Calculated properties

- Sr5SSe4 (space group I4/mmm), neutral Se vacancy (site 2 of 2), 30-atom cell, from the pure elements: N12 (remark: doubtful: it includes the strain energy of another functional's geometry) formation energy 4.24 eV
- Pb4Se5Sn2Te (space group P3m1), point defect v_{Pb} (q = 0) (site 2 of 4), relative to the pure elements, supercell of 36 atoms: DFT-PBEsol formation energy 1.53 eV
- HfPd6Ta (space group P63/mmc), point defect Pd_{Hf} (q = 0), relative to the pure elements, supercell of 32 atoms: DFT-r2SCAN formation energy 2.46 eV
- La6RhP2S3 (space group C2/m), neutral La vacancy (next to 2 P, 1 Rh and 3 S), 36-atom cell, from the pure elements: DFT-PBEsol formation energy 4.11 eV
- Ga8Se5Te3 (space group Pm), point defect Se_{Te} (q = 0) (site 2 of 3), relative to the pure elements, supercell of 32 atoms: rev-vdW-DF2 (remark: doubtful: it includes the strain energy of another functional's geometry) formation energy -0.69 eV
- Co2Se3Ti (space group P21/m), point defect Li_{i} (q = 0), relative to the pure elements, supercell of 24 atoms: DFT-r2SCAN (remark: doubtful: it includes the strain energy of another functional's geometry) formation energy -1.62 eV
- LiRuSiTa (space group F-43m), point defect v_{Si} (q = 0), relative to the pure elements, supercell of 32 atoms: DFT-HSE06 (remark: doubtful: it includes the strain energy of another functional's geometry) formation energy 5.68 eV
- NbRuTiW (space group Pmmm), point defect W_{Nb} (q = 0), relative to the pure elements, supercell of 32 atoms: DFT-r2SCAN formation energy 0.30 eV
- Ti2Mo6CN3 (space group C2), neutral O interstitial, 36-atom cell, from the pure elements: r²SCAN+D3(BJ)-ATM formation energy -2.57 eV
- Ag10In3Sb2Sn (space group Pm), point defect v_{Sb} (q = 0) (next to 5 Ag, 2 In and 2 Sn), relative to the pure elements, supercell of 32 atoms: PET-OMAD-S (machine-learned potential) formation energy 0.68 eV
- Y5Ni2Te (space group Fmmm), neutral Ni vacancy, 32-atom cell, from the pure elements: DFT-r2SCAN formation energy 1.56 eV
- B4GaP4Sb (space group Imm2), point defect v_{B} (q = 0) (site 2 of 4), relative to the pure elements, supercell of 50 atoms: DFT-PBEsol formation energy 0.69 eV